First-principles data

We ran PBE+D3(BJ) on Ga₃TeSe₂ (Cm, no. 8) (-3.6% (001) biaxial strain) and found that its volume is 24.8 Å³ per atom.
We ran revPBE on Co2Ni2PtSi3 (Pm) and found that its magnetic moment is 0.16 μB per atom.